First-principles data

Task: estimate the r²SCAN, of the electrons alone, at long wavelengths result for rock-salt magnesium monoxide.
Answer: birefringence 0.000 and refractive index 1.731
In the lab, MgO (Fm-3m) shows a refractive index of 1.73 (periclase, single crystal, visible).

Task: estimate the r²SCANh, of the electrons alone, at long wavelengths result for AgTbTe₂ (space group P4̄2₁m).
Answer: birefringence 0.131 and refractive index 3.000